Al3Ir [P6_3/mmc], iridium-on-aluminum-site plus aluminum monovacancy pair; PBEsol + transition-state theory with r2SCAN vibrations (remark: the same calculation in r2SCAN missed its lab check on diffusion in compounds; a lower path may exist; a lower form of the defect may exist; the crystal distorts easily, so it may depend on the cell); log10 of the basal-plane defect diffusion coefficient in cm²/s at 300 °C: -11.7
the Ir vacancy on fcc Ir(210), ideal cut; PBEsol + transition-state theory with r2SCAN vibrations (remark: the same calculation in r2SCAN missed its lab check on pure metals' adatoms; this ideal face wouldn't be stable in equilibrium); log10 of the defect diffusivity perpendicular to [001] in cm²/s at 300 °C: -15.9
CaSi [Cmcm], calcium-on-silicon-site plus silicon monovacancy pair; r2SCAN + transition-state theory with r2SCAN vibrations (remark: this method missed its lab check on diffusion in compounds; a lower path may exist; uses lower magnetic states in which it wasn't relaxed); lg D of the migrating defect in the [010] direction (b axis), D in cm² s⁻¹, 300 °C: -24.9
V_Al on the Al/Rh-terminated (110) surface of CsCl-type RhAl, ideal cut; PBEsol + transition-state theory with r2SCAN vibrations (remark: the same calculation in r2SCAN missed its lab check on pure metals' adatoms; a lower path may exist); log10 of the defect diffusivity perpendicular to [001] in cm²/s at 300 °C: -22.0; log10 of the mass-transfer surface diffusivity δs·Ds in cm^3/s across [001] at 100 °C, stoichiometric composition: -66.7; log10 of the mass-transfer surface diffusivity δs·Ds in cm^3/s across [001] at 300 °C, stoichiometric composition: -46.5; log10 of the mass-transfer surface diffusivity δs·Ds in cm^3/s across [001] at 400 °C, stoichiometric composition: -41.0
Al2La [Fd-3m], La self-interstitial; RPBE + transition-state theory with r2SCAN vibrations (remark: the same calculation in r2SCAN missed its lab check on diffusion in compounds; its lowest form is La on Al's site plus Al interstitial; a lower path may exist); log10(D_defect / cm² s⁻¹) at 300 °C: -17.5
VSi2 [P6222], interstitial Si; RPBE + transition-state theory with r2SCAN vibrations (remark: the same calculation in r2SCAN missed its lab check on diffusion in compounds); log10 of the defect diffusion coefficient along the c axis in cm²/s at 300 °C: -7.9
CuAl2 [I4/mcm], Cu vacancy; PBEsol + transition-state theory with r2SCAN vibrations (remark: the same calculation in r2SCAN missed its lab check on diffusion in compounds); log10 of the defect diffusion coefficient along the c axis in cm²/s at 300 °C: -8.8
Si adatom on RuSi(211) (CsCl-type, Ru/Si-terminated), ideal cut; PBEsol + transition-state theory with r2SCAN vibrations (remark: the same calculation in r2SCAN missed its lab check on pure metals' adatoms; this ideal face wouldn't be stable in equilibrium); log10 D_defect (cm²/s) at 300 °C, ∥ [01-1]: -15.1